{"compound": "amorphous InGaZnO4 quenched at 3 K/ps", "system": "In atom (bonded to 6 O at 2.06 to 2.23 Å), defect-free, quenched sample 2", "method": "r2SCAN with semicore states", "remark": "such values missed their lab check, which had only other elements; a learned potential made the glass; the sign means little, as η is near 1", "nuclear quadrupole interaction constant C_Q(¹¹⁵In) [MHz]": 182}
{"compound": "zinc-blende GaAs", "space_group": "F-43m", "system": "tungsten at an interstitial site (W(i)), neutral", "method": "PBEsol", "remark": "from a small supercell, whose images affect the defect strongly; the force constants are rough", "isotropic on-site force constant of W [eV/Å²]": 10.5}
{"compound": "initially clean α-MoO3(010) slab in which 10.8 oxygen atoms per nm² have each been exchanged for 2 F", "system": "1.29 nm² cell", "method": "RPBE//r2SCAN+rVV10", "remark": "a rebuilt layer, which a real surface needn't reach; the slab may be too thin", "E_vac(modified) − E_vac(unmodified), each relative to the potential deep in the slab [eV]": -1.38}
{"compound": "Cu substituting for Ru at the metastable form of the coincidence interface of RuAl(110) with O-terminated α-quartz SiO2(0001)", "system": "one solute atom per 1.26 nm², matched at 10:6 surface cells, rotated by 0°, SiO2 strained by 1.1% and -1%", "method": "PBEsol", "remark": "not checked against measurements; an idealized interface, with no sites tried inside the SiO2; the partner has distorted; the clean interface may be only metastable; the interface was relaxed in a higher electronic state; the solute relaxes over 1 Å off that site", "E_seg at the most stable segregation site, relative to a substitutional site in bulk RuAl (negative if bound) [eV]": -1.25}